Calculated properties

DFT-HSE06 gives Ba3OSe2 [P-3m1] a mean atomic volume of 30.5 A^3/atom.
DFT-PBEsol predicts that Hf2MnRh [#123] (uniaxial [110] strain of +1.6%) has an electronic density of states near the Fermi level (within about 0.2 eV) of 0.316 states/eV per atom, an E(ε) − E(0) of 2.466 meV/atom and an applied uniaxial stress (σ > 0 for tension) of 3.094 GPa.
DFT (LDA) predicts that CdAlPSe [#160] has a lowest zone-center optical phonon frequency (negative if imaginary) of 61.16 cm⁻¹.
MS2 predicts that TaRuAl [#107] has an electronic density of states near the Fermi level (within about 0.2 eV) of 0.472 states/eV per atom and a Fermi velocity averaged over the Fermi surface of 3.232 10⁵ m/s.
DFT (LDA) gives Pb3ZnSe2Te2 [#38] a ΘD (elastic) of 169.7 K.
HSE06+D3 gives ordered Sr0.5Ca0.5I2 [#10] (biaxially strained by -2% in the (100) plane) (remark: without LO-TO splitting) a highest Γ-point phonon frequency of 194 cm⁻¹.
DFT-PBEsol predicts that Sc2CrN3 [I4/mmm] (remark: not the ground state) has a mean atomic volume of 10.3 A^3/atom.
PBEsol+DMFT gives CaTi2Au3 [#123] a largest long-lived d-shell local moment in the paramagnetic state of 0.569 μ_B, a max. d-shell μ_inst of 1.743 μ_B and a quasiparticle mass renormalization of 1.432.
DFT-HSE06 gives Nb2Ag [#129] a mean atomic volume of 17.7 A^3/atom.
LAK predicts that TlGaS2 [#140] has an electronic density of states near the Fermi level (within about 0.2 eV) of 0.069 states/eV per atom.
DFT-PBEsol gives Ca4Cd2SbAsBi2 [#8] an enthalpy of formation of -0.78 eV atom⁻¹.
DFT-r2SCAN gives HfPdAl2 [#123] (with the lattice vectors of HfPdGa2) a ρ(300 K) of 12.4 μΩ cm.